Computed values

With rev-vdW-DF2, we obtain for Cu(acac)2 adsorbed on Al-terminated θ-CuAl2(001) precovered with 1.6 CH3CH(CH2)CH3 per nm² (1.83 nm² cell, acac: acetylacetonate) (remark: a bond is so stretched that an adsorbate may be little more than its pieces; the layer rearranges into a lower form than its reference; a pose with a barely broken bond is lower; an adsorbed state may be short-lived; it may split as it lands) a minimum Cu-Cu bond length between adsorbate and surface of 2.39 angstrom, a d(Cu_ads–Al_surf), shortest of 2.54 angstrom, a d(O_ads–Al_surf), shortest of 1.79 angstrom, a d(C_ads–Al_surf), shortest of 2.09 angstrom, a max. C-C bond length (adsorbate) of 1.56 angstrom and a d_max(C-O) within the adsorbate of 1.44 angstrom.